formula & symmetry & system & functional & remark & result \\
\hline
In-Ga-Zn oxide (amorphous, 4:1:1 metal atomic ratio) & - & O atom (bonded to 3 In and 1 Zn at 2.10 to 2.15 Å), defect-free, quenched sample 1 & r2SCAN & such values missed their lab check; a learned potential made the glass & nuclear quadrupole coupling constant C_Q of ¹⁷O 2.28 MHz; electric field gradient asymmetry parameter 0.57 \\
the gas-phase dissociative electron attachment e⁻ + Zn(NH2)2 → Zn(NH2) + NH2⁻ & - & - & B2GP-PLYP-D3(BJ)//ωB97X-D3(BJ) & not checked against measurements & 0 K thermochemical threshold energy 2.95 eV \\
In-Ga-Zn oxide (amorphous, 3:2:1 metal atomic ratio) & - & Ga atom (bonded to 4 O; 3.46 Å from the defect) at an O vacancy (charge +2; the missing O was bonded to 2 In and 1 Ga; nearest metals In at 2.0 Å, In at 2.4 Å, Ga at 2.6 Å, Ga at 3.0 Å and Ga at 3.4 Å) & r2SCAN & such values missed their lab check; a learned potential made the glass & ⁷¹Ga NMR quadrupolar coupling parameter C_Q 9.5 MHz; electric field gradient asymmetry parameter 0.66 \\
β-phase Ga$_{2}$O$_{3}$ (C2/m) doped on O sites to H/(H + O) = 1.67 at.% (9.5×10²⁰ H atoms/cm³) & - & periodic array of neutral dopants, site beside 3 Ga (1 of them tetrahedral), at the undoped r2SCAN lattice, site symmetry m, no spin-orbit coupling & r2SCAN & the same calculation in HSE06 missed its lab check; another form is close in energy, and other methods may prefer it; the Fermi level is uncertain & Fermi energy measured from the top of the valence band 3.950 eV; energy upshift ΔE of the fundamental absorption edge 0.992 eV \\
one Zn atom on free-standing pristine monolayer 1H-WSe2 & - & - & RPBE on r2SCAN+rVV10 geometries & the same calculation in r2SCAN+rVV10 missed its lab check & binding energy at the most stable site, relative to the free atom (positive = bound) -0.12 eV; transition-state energy for penetration relative to the free atom 4.79 eV \\
w-AlN(0001) parallel-plate capacitor (RuAl(110) plates, shorted, V = 0) & - & 8 cation planes thick, CsCl-type RuAl strained to fit the film, abrupt single-domain model & r2SCAN+rVV10 & this method missed its lab check; the electrode is strained by up to 6.2%; an electrode reconstructed; includes any change in the interface's bonding & change in the interfacial barrier E$_{C}$ − E$_{F}$ on ferroelectric switching (P away from minus toward the electrode) -0.34 eV; thick-film-scaled change in the interfacial barrier E$_{C}$ − E$_{F}$ on ferroelectric switching (P away from minus toward the electrode) -0.34 eV; effective charge-screening length l$_{eff}$ -0.011 Å \\
isolated system of one neutral sulfur atom and one neutral scandium atom & - & lowest electronic state found, head-on collision, by centre-of-mass energy & scalar-relativistic r2SCAN & not checked against measurements & distance of closest approach at 1 eV 1.607 Å; distance of closest approach at 3 eV 1.553 Å; distance of closest approach at 10 eV 1.420 Å; distance of closest approach at 30 eV 1.203 Å; distance of closest approach at 100 eV 0.938 Å; distance of closest approach at 300 eV 0.700 Å \\
F at the Σ3 (111)[1-10] symmetric tilt grain boundary in bcc W & - & one solute atom per 0.70 nm² & PBEsol & the same calculation in r2SCAN missed its lab check & impurity segregation energy from substitutional solution in bulk tungsten, energetically most favourable site (negative if bound) -2.79 eV \\
underdense amorphous InGaZnO$_{4}$ of density 5.24 g/cm³ & - & Ga atom (bonded to 4 O; 3.96 Å from the defect) at interstitial H (charge -1; as H on metal; nearest metals In at 1.7 Å, Ga at 2.7 Å, Zn at 3.0 Å, Zn at 3.3 Å and Ga at 3.5 Å) & r2SCAN & such values missed their lab check; a learned potential made the glass; usually not the lowest form at this charge & ⁷¹Ga NMR quadrupolar coupling parameter C_Q 17.1 MHz; electric field gradient asymmetry parameter 0.27 \\
gaseous SrBr⁻ & - & anion of: strontium monobromide & ωB97M-V//ωB97X-D3(BJ) & - & spin degeneracy of the electronic ground state 1 \\
an adlayer of atomic Sc on Sc/Si-terminated ScSi(010) (axes c < a < b) & - & 1.16 nm² cell & rev-vdW-DF2 & not checked against measurements & ΔE$_{f}$ per adsorbate at 0.9 nm^-2 vs. Sc(s), mean 1.38 eV; ΔE$_{f}$ per adsorbate at 6.9 nm^-2 vs. Sc(s), mean 0.21 eV \\
Ir(111) (clean surface) & - & O atom (bonded to Mo) of intact adsorbed MoO2Cl2, coverage 0.98 per nm² & r2SCAN+rVV10 & partly dissociated, with a bond stretched by over 18%; at best metastable, as a reacted form is lower & O–Mo bond length 1.68 Å; Δz above the uppermost heavy atom of the adsorbate-free surface 3.5 Å \\
zinc-blende gallium monophosphide & - & interstitial W (W$_{\mathrm{i}}$) & r2SCAN with HSE06 band edges & a lower state may be missing; such peaks were too low in GaN & emission peak energy for radiative electron capture in charge state +1 1.06 eV \\
N/NiAl(110) with 4.3 N atoms nm⁻² adsorbed on the originally clean surface & - & 0.92 nm² cell & r2SCAN+rVV10 & a rebuilt layer, which a real surface needn't reach; from a provisional projection & ICOHP_avg,before of retained Ni–Al back bonds for surface Ni that ends up bonded to 1 added N -1.55 eV; post-modification mean ICOHP of surviving back bonds to Al at surface Ni bonded to 1 added N -1.24 eV \\
Ti–O bond-breaking reaction of Ti(OH)$_{3}$-OTi(OH)$_{3}$ (TiO$_{2}$ cluster model) in water with NH$_{2}$OH as the O-nucleophile & - & 3 further explicit waters, etchant at 1 mol/L, direct path with no adduct & r2SCAN-D4/SMD//B3LYP-D4 & this method missed its lab check; rough, as its top isn't a saddle; a lower path may exist; the metal has fewer neighbors than in many solids, so may react far more easily than its film; the metal may hold too few waters; ωB97M-V's barriers on metals are below measured ones; forms with a further bridge, which can be much lower, were left out & Δ‡G at 25 °C (greatest increase from the reactants or any preceding local minimum, counting those off the path) 39.6 kJ mol⁻¹; per-bond log10 TST rate (rate in s⁻¹) for 1 M etchant at T = 25 °C 5.8 \\
bixbyite diindium trioxide & Ia$\bar{3}$ & Bi replacing In (Bi$_{\mathrm{In}}$), on the In site with 6 O neighbours at a mean 2.19 Å, net spin 0 μB at charge +2 and 1 μB at charge +1, in a metastable form at charge +2 & r2SCAN & the host also self-traps holes; from an extrapolated curve; such barriers missed their lab check, and real ones can be far lower & activation barrier for capture of a hole at charge +1, Marcus model 0.01 eV \\